DFT results

| Compound | System | Functional | Remark | Result |
|---|---|---|---|---|
| the gas-phase dissociative electron attachment e⁻ + ReCl4 → ReCl3⁻ + Cl | - | PBE0-D3(BJ)//ωB97X-D3(BJ) | not checked against measurements; a ground state's spin is unsure | thermochemical threshold energy at 0 K 0.91 eV |
| diamond cubic elemental silicon | Sc substitutional (ScSi), net spin 0 μB at charge +1 and 1 μB at charge 0, in a metastable form at charge +1 | DD-r²SCAN + one-dimensional multiphonon theory with HSE06 coupling | one charge would lose its carrier to a band; the carrier changes its orbital on the way; such values missed their lab check badly, and real capture can be far faster | direct multiphonon capture cross-section at 300 K (hole capture at charge 0) 1.9e-16 cm² |
| bare W(110) | reaction Mo(MeCp)(CO)2(NO) → Mo(MeCp)(CO)(NO)* + CO* (Mo(MeCp)(CO)2(NO) = dicarbonyl(methylcyclopentadienyl)(nitrosyl)molybdenum) at a full inhibitor layer of (dimethylamino)trimethylsilane (bound by SiMe3(NMe2) → SiC5H14N* + ½ H2; 2.0 per nm²), 1.48 nm² cell | rev-vdW-DF2//r²SCAN+rVV10 | not checked against measurements; from a constrained structure, not a true saddle; the inhibitors move aside, over an unknown barrier; the top may be a constrained point on the way into the layer | transition-state energy (relative to the separated reactants) 0.19 eV; shift of the transition-state energy by the inhibitor (inhibited less uninhibited surface, each at its best site) 5.98 eV |
| SiO2/4H-SiC(11-20) interface with one nearby C atom replaced by Si | 2.0 Å into the 4H-SiC from interface 2, at a site bonded to 4 Si | r2SCAN | one site in one model; the same calculation in HSE06 missed its lab check | effective correlation energy U (charge 0) 2.55 eV; effective correlation energy U (charge -1) 0.35 eV |